Relaxed structures from a DFT study of the Al vacancy at the Al core of the 90° Shockley partial in AlAs (F-43m)

They can include metastable forms and reference structures, such as a clean host or a free molecule. Learned potentials proposed many of the starting structures, and made any amorphous part.

The defect in the dipole's cell (Al287As288, charge -3), relaxed in r2SCAN:
575
Lattice="19.6482 -19.728 0.0167 22.0094 19.728 -0.0284 0 0 16.0645" pbc="T T T"
As 15.699 -13.568 0.02
Al 18.017 -12.744 0.02
As 10.991 -10.298 0.022
As 17.983 -10.275 0.02
As 24.9 -10.278 0.004
Al 20.303 -9.453 0.017
Al 27.2 -9.457 0.004
Al 13.318 -9.443 0.006
As 20.33 -6.991 0.021
As 27.191 -7.026 0.012
Al 29.504 -6.265 0.022
Al 22.652 -6.16 0.017
Al 8.663 -6.106 0.017
Al 15.694 -6.143 0.011
As 29.516 -3.857 0.021
As 22.763 -3.701 0.019
As 36.271 -3.724 0.02
As 8.638 -3.617 0.017
Al 31.786 -3.009 0.005
Al 3.882 -2.866 0.009
Al 18.156 -2.872 0.01
Al 25.094 -2.864 0.012
As 25.419 -0.417 -0.003
As 38.269 -0.417 0.008
Al 20.798 0.419 0.006
Al 13.571 0.54 0.048
As 35.504 2.828 0.008
As 7.708 2.911 -0.003
As 14.19 2.928 0.008
As 21.142 2.87 0.007
Al 30.653 3.559 -0.005
Al 16.533 3.694 0.021
Al 23.502 3.695 0.008
Al 37.815 3.685 0.001
As 30.655 6.069 -0.009
As 9.879 6.233 0.004
As 16.688 6.152 0.011
As 23.622 6.163 0.005
Al 32.995 6.926 -0.001
Al 12.168 7.031 0.007
Al 19 6.986 0.009
Al 25.97 6.968 0.004
As 19.048 9.447 0.003
As 26.011 9.446 -0.001
As 12.164 9.459 0.006
Al 14.468 10.254 0.008
Al 21.359 10.279 0
Al 28.346 10.27 -0.003
As 14.441 12.686 0.01
As 21.339 12.742 -0.005
As 28.345 12.758 -0.008
Al 16.714 13.56 0
Al 23.652 13.567 -0.009
As 23.575 16.032 -0.014
Al 18.891 16.856 -0.008
Al 10.977 -2.729 0.052
Al 35.881 0.351 0.105
As 10.898 -0.245 0.193
As 14.945 -0.375 1.942
As 17.024 -16.852 2.026
Al 19.327 -16.027 2.017
As 19.2 -13.564 2.021
As 26.086 -13.51 2.001
Al 14.486 -12.782 2.027
Al 21.505 -12.741 2.014
As 14.479 -10.29 2.02
As 21.459 -10.28 2.022
As 28.343 -10.241 2.015
Al 16.81 -9.454 2.027
Al 30.662 -9.48 2.025
Al 9.828 -9.443 2.031
Al 23.765 -9.449 2.017
As 30.649 -7.062 2.023
As 16.841 -6.976 2.029
As 23.78 -6.994 2.023
As 9.848 -6.943 2.026
Al 19.181 -6.159 2.027
Al 26.091 -6.165 2.019
Al 32.936 -6.224 2.027
Al 12.2 -6.134 2
As 32.906 -3.801 2.028
As 5.1 -3.663 2.029
As 12.278 -3.663 1.964
As 19.29 -3.694 2.029
As 26.176 -3.715 2.021
Al 21.639 -2.864 2.024
Al 28.498 -2.906 2.017
Al 7.432 -2.792 2.03
Al 14.655 -2.834 2.015
Al 35.134 -2.821 2.022
As 28.816 -0.467 2.009
As 21.923 -0.409 2.02
As 34.63 -0.443 2.023
As 7.199 -0.319 1.962
Al 31.287 0.302 2.036
Al 4.764 0.443 1.982
Al 17.321 0.423 1.985
Al 24.305 0.416 2.013
Al 39.403 0.416 1.992
As 31.809 2.746 2.017
As 4.281 2.873 1.996
As 17.685 2.866 2.011
As 24.663 2.868 2.011
Al 34.23 3.543 2.011
Al 27.067 3.637 2.009
Al 20.015 3.702 2.013
Al 6.529 3.778 1.964
As 27.134 6.123 2.007
As 34.167 6.06 2.004
As 13.273 6.202 2.031
As 20.149 6.164 2.014
Al 29.492 6.916 2.008
Al 15.581 6.99 2.024
Al 22.474 6.992 2.012
Al 8.722 7.059 1.983
As 15.608 9.434 2.015
As 29.515 9.417 2.002
As 22.521 9.459 2.008
Al 17.902 10.277 2.011
Al 24.847 10.281 2.005
As 17.871 12.73 2.006
As 24.837 12.754 2.002
Al 20.165 13.564 2.001
Al 27.162 13.589 2.001
As 20.071 16.018 1.995
Al 22.361 16.851 1.986
As 22.111 19.312 1.953
As 10.886 2.998 2.066
Al 13.196 3.759 2.061
Al 10.649 0.59 2.486
As 3.546 -0.414 3.949
Al 35.901 0.354 3.922
As 20.481 -16.858 4.029
Al 22.769 -16.022 4.021
As 15.703 -13.572 4.032
As 22.65 -13.566 4.027
Al 18.021 -12.746 4.03
Al 24.938 -12.724 4.024
As 10.994 -10.307 4.033
As 17.985 -10.276 4.032
As 24.894 -10.277 4.029
Al 20.305 -9.454 4.031
Al 27.192 -9.453 4.025
Al 13.322 -9.448 4.034
As 13.345 -6.959 4.035
As 20.331 -6.989 4.034
As 27.187 -7.022 4.028
Al 29.503 -6.269 4.022
Al 22.652 -6.158 4.031
Al 8.692 -6.064 4.036
Al 15.688 -6.133 4.042
As 29.511 -3.862 4.014
As 22.76 -3.698 4.032
As 36.278 -3.72 4.02
As 8.726 -3.538 4.036
Al 31.778 -3.014 4.049
Al 3.835 -2.873 4.016
Al 11.196 -2.894 4.03
Al 18.153 -2.856 4.041
Al 25.091 -2.865 4.029
As 18.408 -0.399 4.041
As 25.394 -0.416 4.04
As 38.295 -0.411 4.002
Al 27.79 0.343 4.041
Al 1.196 0.417 3.992
Al 20.787 0.422 4.028
As 28.216 2.807 4.036
As 35.509 2.829 4.011
As 14.325 2.885 4.037
As 21.154 2.872 4.019
As 7.568 3.052 4.021
Al 30.65 3.557 4.036
Al 16.623 3.711 4.042
Al 23.511 3.695 4.017
Al 37.82 3.683 4.003
Al 9.823 3.933 4.035
As 30.654 6.065 4.026
As 16.716 6.164 4.03
As 23.631 6.165 4.016
As 9.846 6.339 4.018
Al 32.997 6.919 4.009
Al 12.167 7.05 4.03
Al 19.021 6.996 4.026
Al 25.977 6.971 4.011
As 12.165 9.474 4.022
As 19.051 9.453 4.02
As 26.021 9.453 4.009
Al 14.47 10.263 4.018
Al 21.359 10.28 4.016
Al 28.357 10.281 4.008
As 14.444 12.692 4.011
As 21.329 12.739 4.011
As 28.369 12.778 4.005
Al 16.719 13.564 4.013
Al 23.638 13.56 4.006
As 23.541 16.021 3.998
Al 18.898 16.86 4.002
As 15.779 -3.653 4.054
As 11.964 -0.558 4.11
Al 14.164 0.435 4.104
Al 8.141 0.678 4.057
As 31.468 -0.621 4.243
Al 10.462 0.63 5.528
As 6.889 -0.392 5.928
Al 19.312 -16.033 6.045
As 19.191 -13.568 6.044
Al 14.526 -12.75 6.045
Al 21.497 -12.745 6.043
As 14.5 -10.272 6.044
As 21.452 -10.283 6.043
As 28.333 -10.227 6.044
Al 9.829 -9.456 6.04
Al 23.759 -9.451 6.042
Al 30.654 -9.468 6.042
Al 16.826 -9.445 6.043
As 9.843 -6.958 6.042
As 16.855 -6.973 6.045
As 23.772 -6.997 6.042
As 30.642 -7.047 6.039
Al 32.947 -6.256 6.041
Al 19.19 -6.156 6.044
Al 26.085 -6.179 6.04
As 32.91 -3.841 6.041
As 5.042 -3.706 6.021
As 19.301 -3.692 6.046
As 26.161 -3.733 6.038
Al 28.491 -2.97 6.031
Al 21.645 -2.862 6.042
Al 35.131 -2.895 6.035
Al 7.354 -2.831 6.01
As 28.939 -0.572 6.001
As 21.911 -0.406 6.041
As 34.94 -0.434 6.028
Al 4.579 0.422 5.99
Al 24.272 0.422 6.035
Al 39.383 0.419 6.025
As 31.973 2.825 6.032
As 4.228 2.871 6.025
As 17.73 2.867 6.05
As 24.646 2.873 6.033
As 10.95 2.99 5.974
Al 20.047 3.701 6.039
Al 27.04 3.656 6.027
Al 34.313 3.662 6.026
Al 6.474 3.775 6.049
Al 13.255 3.758 6.039
As 27.124 6.135 6.024
As 34.214 6.14 6.021
As 13.287 6.202 6.025
As 20.162 6.165 6.032
Al 29.482 6.927 6.022
Al 15.592 7.004 6.035
Al 22.484 6.986 6.027
Al 8.699 7.076 6.031
As 15.609 9.448 6.028
As 29.51 9.42 6.017
As 22.519 9.451 6.022
Al 17.905 10.285 6.027
Al 24.842 10.264 6.018
As 17.869 12.736 6.023
As 24.816 12.732 6.012
Al 20.163 13.57 6.019
Al 27.136 13.556 6.006
As 20.066 16.025 6.014
Al 22.355 16.856 6.008
As 22.109 19.32 5.999
As 17.005 -16.852 6.05
As 26.068 -13.51 6.053
Al 12.194 -6.135 6.068
As 12.264 -3.656 6.103
Al 14.658 -2.81 6.096
Al 17.359 0.419 6.121
Al 32.623 0.416 6.054
As 15.001 -0.36 6.243
As 10.134 -0.454 7.686
As 31.502 -0.621 7.875
Al 8.612 -6.172 8.045
As 8.527 -3.711 8.032
Al 31.787 -3.008 8.037
Al 3.841 -2.88 8.039
Al 25.092 -2.861 8.046
Al 10.837 -2.826 7.972
As 25.41 -0.413 8.024
As 38.287 -0.414 8.045
Al 27.819 0.342 7.99
Al 7.893 0.4 8
As 28.22 2.809 8.017
As 35.506 2.827 8.043
As 7.633 2.871 7.999
Al 30.652 3.556 8.026
Al 37.818 3.681 8.04
Al 9.865 3.814 7.996
As 30.653 6.065 8.023
As 9.851 6.247 8.008
As 16.742 6.211 8.043
As 23.623 6.158 8.041
Al 32.995 6.92 8.031
Al 12.157 7.029 8.027
Al 19.041 7.019 8.04
Al 25.967 6.955 8.038
As 25.997 9.427 8.031
As 12.157 9.458 8.025
As 19.062 9.472 8.035
Al 28.329 10.238 8.028
Al 14.464 10.256 8.037
Al 21.368 10.288 8.031
As 14.44 12.688 8.04
As 21.333 12.746 8.026
As 28.303 12.711 8.019
Al 16.715 13.562 8.032
Al 23.642 13.561 8.022
As 23.544 16.021 8.015
Al 18.894 16.858 8.026
As 20.479 -16.864 8.06
Al 22.765 -16.031 8.064
As 15.701 -13.573 8.06
As 22.651 -13.571 8.055
Al 18.019 -12.747 8.057
Al 24.936 -12.718 8.066
As 10.992 -10.307 8.053
As 17.984 -10.277 8.054
As 24.893 -10.273 8.056
Al 13.323 -9.461 8.059
Al 20.304 -9.452 8.054
Al 27.193 -9.451 8.059
As 13.362 -6.98 8.063
As 20.33 -6.988 8.055
As 27.188 -7.02 8.053
Al 29.503 -6.264 8.054
Al 15.704 -6.153 8.064
Al 22.652 -6.156 8.053
As 29.516 -3.855 8.052
As 15.816 -3.686 8.079
As 22.76 -3.695 8.053
As 36.274 -3.721 8.053
Al 18.178 -2.869 8.069
As 3.577 -0.418 8.064
As 18.483 -0.42 8.115
Al 1.215 0.412 8.052
Al 20.829 0.42 8.077
Al 35.892 0.351 8.139
As 21.159 2.872 8.06
As 14.382 3.006 8.052
Al 23.511 3.692 8.05
Al 16.664 3.769 8.051
Al 13.879 0.618 8.289
Al 11.527 0.633 9.352
As 9.844 -6.95 10.048
Al 12.175 -6.059 10.025
As 12.209 -3.551 9.968
Al 28.5 -2.906 10.049
As 28.819 -0.466 10.037
Al 39.406 0.413 10.047
As 31.809 2.746 10.05
As 4.293 2.862 10.045
As 10.969 2.985 9.966
Al 34.229 3.542 10.044
Al 27.07 3.636 10.047
Al 6.571 3.712 10.03
Al 13.221 3.849 10.013
As 27.134 6.12 10.043
As 34.165 6.059 10.038
As 13.294 6.274 10.045
Al 29.493 6.913 10.042
Al 8.735 7.021 10.038
Al 15.602 7.024 10.048
Al 22.474 6.987 10.049
As 29.514 9.412 10.035
As 15.618 9.46 10.045
As 22.514 9.452 10.042
Al 17.911 10.292 10.044
Al 24.837 10.266 10.039
As 17.874 12.741 10.04
As 24.813 12.734 10.034
Al 20.169 13.568 10.037
Al 27.134 13.555 10.03
As 20.071 16.021 10.033
Al 22.362 16.85 10.03
As 22.116 19.311 10.036
As 17.021 -16.857 10.071
Al 19.322 -16.031 10.071
As 19.198 -13.567 10.063
As 26.102 -13.561 10.053
Al 14.485 -12.787 10.068
Al 21.502 -12.743 10.064
As 14.481 -10.296 10.07
As 21.458 -10.281 10.06
As 28.347 -10.27 10.054
Al 16.813 -9.462 10.065
Al 30.66 -9.487 10.055
Al 9.83 -9.446 10.059
Al 23.763 -9.446 10.064
As 30.648 -7.068 10.052
As 16.849 -6.988 10.075
As 23.78 -6.991 10.06
Al 19.186 -6.165 10.068
Al 26.092 -6.163 10.06
Al 32.935 -6.227 10.059
As 32.907 -3.804 10.059
As 5.041 -3.706 10.051
As 19.303 -3.701 10.081
As 26.177 -3.713 10.055
Al 7.358 -2.855 10.06
Al 21.648 -2.863 10.067
Al 14.638 -2.807 10.059
Al 35.135 -2.822 10.055
As 7.087 -0.396 10.146
As 21.949 -0.41 10.083
As 34.633 -0.444 10.052
Al 31.294 0.301 10.066
Al 4.71 0.419 10.089
Al 17.352 0.416 10.132
Al 24.321 0.416 10.058
As 17.699 2.867 10.074
As 24.667 2.869 10.056
Al 20.021 3.7 10.068
As 20.152 6.164 10.053
As 15.01 -0.38 10.219
As 11.06 -0.226 11.682
As 29.512 -3.867 12.046
As 8.669 -3.605 12.037
Al 11.028 -2.692 11.968
As 38.285 -0.415 12.045
Al 35.894 0.352 11.959
Al 8.504 0.527 12.002
As 35.504 2.827 12.046
As 7.744 2.893 12.011
Al 37.815 3.679 12.042
As 9.891 6.224 12.03
Al 32.997 6.925 12.043
Al 25.972 6.966 12.048
As 26.013 9.445 12.044
Al 28.348 10.27 12.04
As 14.443 12.692 12.045
As 21.329 12.737 12.047
As 28.35 12.758 12.033
Al 16.718 13.564 12.048
Al 23.639 13.557 12.044
As 23.549 16.019 12.04
Al 18.898 16.858 12.041
As 20.505 -16.858 12.076
Al 22.801 -16.033 12.07
As 15.701 -13.577 12.069
As 22.665 -13.574 12.068
Al 18.018 -12.75 12.068
Al 24.961 -12.746 12.064
As 10.991 -10.299 12.068
As 17.986 -10.282 12.069
As 24.904 -10.293 12.064
Al 20.304 -9.457 12.067
Al 27.204 -9.471 12.063
Al 13.309 -9.417 12.062
As 20.336 -6.996 12.07
As 27.191 -7.036 12.062
As 13.325 -6.914 12.054
Al 29.505 -6.276 12.055
Al 22.654 -6.158 12.067
Al 8.67 -6.097 12.054
Al 15.683 -6.134 12.075
As 15.764 -3.666 12.084
As 22.769 -3.701 12.069
As 36.277 -3.721 12.056
Al 31.779 -3.017 12.08
Al 3.849 -2.883 12.066
Al 18.142 -2.864 12.08
Al 25.098 -2.863 12.065
As 3.591 -0.422 12.087
As 18.447 -0.413 12.14
As 25.413 -0.417 12.08
Al 27.805 0.343 12.076
Al 1.226 0.417 12.076
Al 20.812 0.419 12.095
Al 13.6 0.519 12.085
As 28.222 2.808 12.072
As 14.204 2.927 12.053
As 21.148 2.871 12.075
Al 30.653 3.56 12.069
Al 16.535 3.694 12.058
Al 23.506 3.694 12.062
Al 10 3.78 12.104
As 30.655 6.069 12.061
As 16.694 6.154 12.057
As 23.625 6.162 12.055
Al 19.002 6.986 12.056
Al 12.167 7.055 12.06
As 19.046 9.448 12.053
As 12.162 9.478 12.053
Al 14.47 10.263 12.052
Al 21.355 10.276 12.05
As 31.471 -0.624 12.272
Al 7.433 -2.825 14.049
As 28.944 -0.574 14.039
As 7.273 -0.356 13.992
Al 4.824 0.433 14.033
As 10.951 2.715 14.049
As 4.332 2.865 14.044
Al 6.614 3.706 14.028
Al 8.758 7.018 14.044
As 24.834 12.745 14.048
Al 27.16 13.576 14.043
Al 22.364 16.854 14.048
As 22.099 19.314 14.044
As 17.009 -16.852 14.084
Al 19.319 -16.033 14.077
As 19.193 -13.568 14.076
As 26.123 -13.565 14.061
Al 14.52 -12.743 14.073
Al 21.5 -12.746 14.07
As 14.494 -10.262 14.063
As 21.455 -10.285 14.074
As 28.353 -10.271 14.069
Al 23.762 -9.453 14.065
Al 30.66 -9.476 14.079
Al 9.83 -9.441 14.076
Al 16.823 -9.447 14.074
As 30.642 -7.054 14.075
As 16.854 -6.98 14.072
As 23.776 -7 14.072
As 9.841 -6.94 14.07
Al 32.946 -6.26 14.076
Al 19.189 -6.164 14.075
Al 26.088 -6.182 14.068
Al 12.161 -6.041 14.063
As 32.907 -3.845 14.074
As 5.097 -3.678 14.064
As 19.303 -3.705 14.074
As 26.166 -3.736 14.07
As 12.168 -3.53 14.054
Al 28.495 -2.973 14.064
Al 21.647 -2.869 14.075
Al 35.127 -2.897 14.069
Al 14.573 -2.817 14.08
As 14.732 -0.35 14.113
As 21.944 -0.417 14.084
As 34.931 -0.436 14.061
Al 17.203 0.429 14.094
Al 24.294 0.421 14.074
Al 32.617 0.416 14.084
Al 39.376 0.419 14.063
As 31.972 2.825 14.065
As 17.64 2.863 14.076
As 24.654 2.873 14.068
Al 19.988 3.691 14.072
Al 27.045 3.66 14.062
Al 34.309 3.664 14.059
Al 13.077 3.787 14.053
As 27.127 6.139 14.059
As 34.211 6.143 14.054
As 13.281 6.223 14.063
As 20.137 6.156 14.066
Al 29.485 6.935 14.057
Al 15.579 7.001 14.064
Al 22.467 6.983 14.062
As 15.609 9.445 14.062
As 29.512 9.429 14.052
As 22.517 9.451 14.057
Al 17.902 10.282 14.06
Al 24.844 10.272 14.053
As 17.871 12.734 14.057
Al 20.165 13.568 14.055
As 20.072 16.024 14.051
As 31.501 -0.621 15.909
Al 24.953 -12.724 16.05
As 13.348 -6.956 16.047
As 3.651 -0.403 16.033
Al 27.824 0.342 16.025
Al 8.39 0.529 15.992
As 28.224 2.809 16.05
Al 9.963 3.794 15.963
As 20.509 -16.858 16.074
Al 22.802 -16.032 16.06
As 22.666 -13.573 16.07
As 15.788 -3.674 16.062
As 18.431 -0.418 16.052
Al 1.259 0.42 16.053
